Simulation summary

Q: What does r²SCAN give for In incorporated in Si(001) at ε = −3.7% under As exposure with Δμ(As) = −0.12 eV?
A: The surface energy γ is 0.470 J/m^2, the clearing potential Δμ$_{clear}$ is -0.965 eV, the average surface stress τ$_{avg}$ is 1.69 N/m, the distance from a phase boundary is 0.85 eV and the ΔE (segregation) is -0.928 eV.